Computed values

We ran HSE06 on a Cd substitutional on Mg (site 2 of 3) in SrMg9Y2 (space group C2/m) (1 of 27 replaced) (remark: doubtful: it includes the strain energy of another functional's geometry) and found that its ΔE_sub is -0.44 eV.

When a Ge substitutional on As (next to 4 In) in ordered In0.75Al0.25P0.75As0.25 (space group R3m) (1 of 6 replaced) is calculated with PBEsol, the ΔE_sub is 1.12 eV.

We ran PBEsol on La substituting for Sc (site 2 of 2) in YScO3 (space group R3) (1 in 8) and found that its ΔE_sub is 0.22 eV.

We ran HSE06 on K substituting for Ag in AgHg2BSe4 (space group I-4) (1 in 4) (remark: doubtful: it includes the strain energy of another functional's geometry) and found that its ΔE_sub is -0.67 eV.